Calculated properties

When LuCuS2 in #62 is calculated with r2SCAN, the formation energy per atom is -1.6 eV/atom.